DFT results

GeSc2Se2Te2 [Imm2], (010) face, 8.6 Å film / PET-OMat-S (machine-learned potential) / surface energy 0.22 J/m2
cubic Ag2O [Pn-3m], (111) surface, 10.9 Å film / PBE+D4 (remark: doubtful: it includes the strain energy of another functional's geometry) / surface energy 0.72 J/m2
delta-WN, (11-20) face, 7.2 Å film / PBE / surface energy 1.77 J/m2
VNiSi [F-43m], (110) face, 9.7 Å film / PET-OMat-S (machine-learned potential) / surface energy 2.02 J/m2